Simulation summary

Measurements on AlN (phase not stated) find an electron affinity of 1.9 eV (clean surface, approximate). When the (110) surface of AlN (F-43m) (6.2 Å film) is calculated with HSE06@PBE, the electron affinity χ is 2.86 eV. We ran HSE06 on the (001) surface plane of Ba$_{2}$TiO$_{4}$ (barium orthotitanate) (#139) (slab thickness = 6.7 Å) and found that its electron affinity χ is 1.01 eV. We ran LDA on the (100) surface plane of HfZrO$_{4}$ (HZO) (#59) (slab thickness = 5.3 Å) and found that its electron affinity χ is 2.42 eV. We ran LAK on the (11$\bar{2}$0) surface plane of LaYO$_{3}$ (lanthanum yttrium oxide) (#156) (slab thickness = 7.6 Å) and found that its electron affinity χ is 1.19 eV. When the (100) surface plane of MgSiO$_{3}$ (magnesium metasilicate) (#12) (slab thickness = 18.5 Å) is calculated with PBE+D3(BJ), the electron affinity χ is 3.11 eV. When the (010) surface plane of Lu$_{2}$YN$_{3}$ (#71) (slab thickness = 4.8 Å) is calculated with PBE, the electron affinity χ is 2.32 eV. We ran revPBE+D3(BJ) on the (100) surface plane of güggenite (MgCu$_{2}$O$_{3}$) (slab thickness = 8.1 Å) and found that its electron affinity χ is 4.25 eV. We ran HSE06 on the (110) surface of MgZnO2 (P4/mmm) (8.6 Å film) and found that its electron affinity χ is 2.85 eV. We ran PBE on the (11$\bar{2}$0) surface plane of AlGaP$_{2}$ (#156) (slab thickness = 7.8 Å) and found that its electron affinity χ is 3.78 eV. When the (11-20) surface of Li5NCl2 (R-3m) (7.2 Å film) is calculated with r²SCAN+D3(BJ), the electron affinity χ is 1.52 eV. When the (11$\bar{2}$0) surface plane of InGaAlP$_{3}$ (#156) (slab thickness = 8.0 Å) is calculated with LDA, the electron affinity χ is 4.22 eV. Experimentally, the (110) surface of GaSb (F-43m) has an electron affinity of 4.06 eV (single crystal, (110) face, photoelectric threshold minus gap). When the (110) surface plane of GaSb (gallium antimonide) (slab thickness = 10.8 Å) is calculated with PBEsol, the electron affinity χ is 4.08 eV. We ran LDA on an ultrathin sheet of PbSnI$_{6}$ (#146) (layer count 2) and found that its electron affinity χ is 5.56 eV. When the (11$\bar{2}$0) surface plane of AgHF$_{2}$ (silver bifluoride) (#166) (slab thickness = 3.7 Å) is calculated with PBE, the electron affinity χ is 3.89 eV. Experiment gives HfO2 (phase not stated) an electron affinity of 2.7 eV. We ran HSE06@PBE on the (100) surface plane of ferroelectric orthorhombic hafnium oxide (slab thickness = 5.2 Å) and found that its electron affinity χ is 2.74 eV. We ran optB88-vdW on the (11-20) surface of InAlSb2 (P3m1) (6.7 Å film) and found that its electron affinity χ is 4.43 eV.